First-principles data

Within LAK on r2SCAN geometries, a Ga atom (bonded to 6 O; 3.44 Å from the defect) at interstitial H (charge -1; as H on metal; nearest metals Ga at 1.6 Å, Zn at 1.8 Å, Ga at 2.8 Å, Ga at 2.9 Å and Ga at 3.0 Å) in amorphous multicomponent oxide with In, Ga and Zn cations in a mole ratio of 1:4:1 (remark: such values missed their lab check; a learned potential made the glass; usually not the lowest form at this charge) is found to have a quadrupole coupling C_Q of ⁷¹Ga of 19.1 MHz. Within LAK on r2SCAN geometries, a Ga atom (bonded to 4 O; 2.89 Å from the defect) at an O vacancy (charge 0; the missing O was bonded to 2 Ga and 1 Zn; nearest metals Ga at 1.6 Å, Ga at 1.6 Å, Zn at 2.3 Å, Ga at 2.9 Å and Ga at 3.2 Å) in amorphous Ga-Zn oxide (Ga:Zn = 5:1) (remark: such values missed their lab check; a learned potential made the glass) is found to have a quadrupole coupling C_Q of ⁷¹Ga of 17.0 MHz. Within LAK on r2SCAN geometries, a Ga atom (bonded to 5 O; 2.54 Å from the defect) at interstitial H (charge -1; as a hydroxyl; nearest metals Ga at 2.5 Å, Ga at 2.5 Å, Ga at 2.7 Å, Ga at 3.2 Å and Ga at 3.2 Å) in amorphous Ga2O3 (remark: such values missed their lab check; a learned potential made the glass; metals trap two of the electrons) is found to have a quadrupole coupling C_Q of ⁷¹Ga of -14.8 MHz. A Ga atom (bonded to 5 O at 1.86 to 2.04 Å) in amorphous multicomponent oxide with In, Ga and Zn cations in a mole ratio of 3:2:1 (quenched, defect-free, sample ID 7) was studied in HSE06 on r2SCAN geometries (remark: such values missed their lab check; a learned potential made the glass), where its quadrupole coupling C_Q of ⁷¹Ga equals 12.2 MHz. Within HSE06 on r2SCAN geometries, a Ga atom (bonded to 4 O; 2.07 Å from the defect) at an O vacancy holding one H (charge +1; as H on metal; the missing O was bonded to 3 Ga; nearest metals Ga at 1.9 Å, Ga at 2.1 Å, Ga at 2.4 Å, Ga at 3.4 Å and Ga at 3.6 Å) in amorphous In-Ga mixed oxide with a molar In-to-Ga ratio of 1:5 (remark: such values missed their lab check; a learned potential made the glass; includes a lasting rearrangement of the glass) is found to have a quadrupole coupling C_Q of ⁷¹Ga of 14.9 MHz. A Ga atom (bonded to 4 O at 1.82 to 1.90 Å) in amorphous Ga-Zn mixed oxide with a molar Ga-to-Zn ratio of 1:1 (quenched, defect-free, sample ID 5) was studied in r2SCAN (remark: such values missed their lab check; a learned potential made the glass), where its quadrupole coupling C_Q of ⁷¹Ga equals 10.9 MHz and its field-gradient asymmetry η equals 0.68. Within LAK on r2SCAN geometries, a Ga atom (bonded to 4 O; 3.57 Å from the defect) at interstitial H (charge -1; as H on metal; nearest metals Ga at 1.5 Å, Ga at 2.5 Å, Ga at 3.0 Å, Ga at 3.1 Å and Ga at 3.3 Å) in amorphous In-Ga mixed oxide with a molar In-to-Ga ratio of 1:2 (remark: such values missed their lab check; a learned potential made the glass; usually not the lowest form at this charge) is found to have a quadrupole coupling C_Q of ⁷¹Ga of -15.6 MHz. Within r2SCAN, a Ga atom (bonded to 4 O; 3.36 Å from the defect) at an O vacancy with one H 4.4 Å away (charge +1; as H on metal; the missing O was bonded to 1 In and 2 Ga; the metals nearest to the vacant site are Ga at 2.1 Å, Ga at 2.5 Å, In at 2.7 Å, In at 3.1 Å and Ga at 3.2 Å) in amorphous In-Ga mixed oxide with a molar In-to-Ga ratio of 2:1 (remark: such values missed their lab check; a learned potential made the glass; the sign means little, as η is near 1) is found to have a quadrupole coupling C_Q of ⁷¹Ga of 17.2 MHz and a field-gradient asymmetry η of 0.95. Within r2SCAN, a Ga atom (bonded to 4 O; 2.63 Å from the defect) at an O vacancy holding two H (charge +2; as one H on metal and a hydroxyl; the missing O was bonded to 1 Ga and 3 Zn; nearest metals Ga at 1.7 Å, Zn at 2.1 Å, Zn at 2.3 Å, Zn at 2.9 Å and Ga at 3.4 Å) in amorphous Ga-Zn mixed oxide with a molar Ga-to-Zn ratio of 1:2 (remark: such values missed their lab check; a learned potential made the glass) is found to have a quadrupole coupling C_Q of ⁷¹Ga of 9.2 MHz and a field-gradient asymmetry η of 0.67. Within r2SCAN, a Ga atom (bonded to 5 O; 3.54 Å from the defect) at an O vacancy holding one H (charge +1; as H on metal; the missing O was bonded to 1 In, 2 Ga and 1 Zn; nearest metals Ga at 2.0 Å, Zn at 2.1 Å, In at 2.3 Å, Ga at 2.4 Å and Ga at 3.4 Å) in amorphous multicomponent oxide with In, Ga and Zn cations in a mole ratio of 2:3:1 (remark: such values missed their lab check; a learned potential made the glass; includes a lasting rearrangement of the glass) is found to have a quadrupole coupling C_Q of ⁷¹Ga of -7.1 MHz and a field-gradient asymmetry η of 0.66. A Ga atom (bonded to 5 O; to 4 O without the defect; 3.70 Å from the defect) at interstitial H (charge -1; as a hydroxyl; nearest metals Ga at 2.4 Å, Zn at 2.5 Å, Zn at 2.7 Å, Ga at 3.2 Å and Ga at 3.2 Å) in amorphous Ga-Zn mixed oxide with a molar Ga-to-Zn ratio of 2:1 was studied in HSE06 on r2SCAN geometries (remark: such values missed their lab check; a learned potential made the glass; metals trap two of the electrons), where its quadrupole coupling C_Q of ⁷¹Ga equals -20.6 MHz.